Calculated properties

Compound & Symmetry & System & Method & Remark & Result \\
\hline
low-density a-InGaZnO4 model with ρ = 5.24 g·cm⁻³ & - & H atom (nearest O at 0.967 and 2.61 Å; its O has Zn at 1.95 Å (which has 3 O), Zn at 2.07 Å (4 O), In at 2.58 Å (5 O)) at an O vacancy holding two H (charge +1; as one H on metal and a hydroxyl; the missing O was bonded to 1 In, 1 Ga and 1 Zn; nearest metals Ga at 1.7 Å, Zn at 2.0 Å, Zn at 2.9 Å, In at 3.0 Å and In at 3.6 Å) & LAK on r2SCAN geometries & not checked against measurements; a learned potential made the glass & ¹H a_iso 0.0 MHz; weakest principal hyperfine coupling to the hydrogen-1 nucleus 0.2 MHz; ¹H HFCC (intermediate-magnitude principal component) 0.7 MHz; largest-magnitude principal value of the ¹H hyperfine tensor -1.0 MHz \\
19.1°[111] (-1 5 -4)/(-1 2 -1) ATGB in fcc Cu & - & - & r2SCAN & not checked against measurements; a lower structure may exist; sensitive to the k-points; may depend on the cell's size & specific grain boundary energy 0.91 J m⁻² \\
SiH4 adsorbed on β-Si3N4(0001) with 6.0 Cl and 6.0 NH per nm² & - & coverage 0.67 per nm², intact & r2SCAN+rVV10 & - & E_def,surf 0.00 eV; deformation energy of the adsorbate 0.00 eV; E_int between the deformed adsorbate and surface -0.14 eV; nonlocal dispersion component of E_ads -0.11 eV; zero-point energy change upon adsorption (ΔZPE) 0.03 eV; highest normal-mode wavenumber of the adsorbate in the harmonic approximation 2242 1/cm \\
HfZrO4 & Cmmm & Co on Zr's site & r2SCAN with HSE06 band edges & a further charge may be stable; the carriers may be the host's own; a charge may not be stable; this method missed its lab check & lowest stable net charge -3 e \\